First-principles data

ωB97M-V//ωB97X-D3(BJ) gives the gas-phase reaction MoH2Cp2 + SiH(OSiH3)3 → MoH(Si(OSiH3)3)Cp2 + H2 (second reactant: a molecular model of a hydride; surface modeled: silica) an Eckart tunnelling factor κ at 100 °C for the highest TS of 1.1, an Eckart tunnelling factor κ at 200 °C for the highest TS of 1.1, an Eckart tunnelling factor κ at 300 °C for the highest TS of 1.1 and an Eckart tunnelling factor κ at 400 °C for the highest TS of 1. LAK on r2SCAN geometries gives an O atom (bonded to 4 In at 2.12 to 2.31 Å) in amorphous 3:2:1 indium-gallium-zinc oxide (defect-free, quenched sample 7) (remark: such values missed their lab check; a learned potential made the glass) a ¹⁷O quadrupole coupling constant (C_Q) of -1.77 MHz. harmonic transition-state theory on rev-vdW-DF2 gives the reaction H2* + F* → HF* + H* on Si-terminated Mo5Si3(110) (remark: this method missed its lab check on barriers; DFT didn't follow the whole path) a lg(k$_f$/s⁻¹) at 200 °C, site-normalised, unit coverages of 0.8, a lg(k$_f$/s⁻¹) at 300 °C, site-normalised, unit coverages of 2.4, a lg(k$_f$/s⁻¹) at 400 °C, site-normalised, unit coverages of 3.6 and a common logarithm of the rate constant of the back reaction in s⁻¹ per site, at 300 °C and unit coverages of 8.8. DD-PBE0 on r2SCAN geometries predicts that interstitial Cd in amorphous InGaZnO$_4$ (charge +2, mean over cells) (remark: not checked against measurements; a learned potential made the glass; a lower path may be missing; the glass settles at the lowest site, which raises the barrier) has an E$_m$ for migration 10 Å away from the lowest-energy site of 2.34 eV.